* tetragonal Cr2WNbN2 (space group No. 129): LDA DOS within ~0.4 eV of EF 0.440 states/eV per atom
* cubic Fe2MnO4 (space group No. 216), lattice fixed to that of MnAl2O4: PBEsol DOS within ~0.4 eV of EF 0.760 states/eV per atom, spin polarisation near the Fermi level -84.88 %, max. atomic spin moment ms 3.550 μB; vs expt.: unstrained Fe2MnO4 (spinel, Fd-3m): ordered moment = 4.6 μB (for Mn, 4.2 K, tetrahedral A site, neutron diffraction)
* monoclinic Ge11C (space group No. 8): r2SCAN DOS within ~0.4 eV of EF 0.072 states/eV per atom
* hexagonal PtMg2 (space group No. 180), lattice fixed to that of Mg2Ni: PBE DOS within ~0.4 eV of EF 0.335 states/eV per atom
* rhombohedral ZrSi6C4Ge3 (space group No. 160): LDA (remark: doubtful) DOS within ~0.4 eV of EF 0.274 states/eV per atom
* orthorhombic ReMo3S8 (space group No. 44): r2SCAN DOS within ~0.4 eV of EF 0.229 states/eV per atom
* trigonal Mo4ZrHfN6 (space group No. 149), ε_biax = -0.5% in the (0001) plane: PBEsol DOS within ~0.4 eV of EF 0.310 states/eV per atom, energy relative to the unstrained structure 1.069 meV atom⁻¹, average of the two in-plane principal stresses (tension taken as positive) -3.296 GPa
* cubic CuZr2Se4 (space group No. 227), ε_biax = +0.5% in the (110) plane: GFN1-xTB (tight binding) DOS within ~0.4 eV of EF 0.866 states/eV per atom, energy relative to the unstrained structure 0.421 meV atom⁻¹, average of the two in-plane principal stresses (tension taken as positive) 0.484 GPa